We ran PET-MAD-S 1.6 (machine-learned potential) on the Ag1 Pd1 Sn4 (101) surface in P4/mmm (thickness t = 11.4 Å) and found that its surface energy is 0.54 J/m².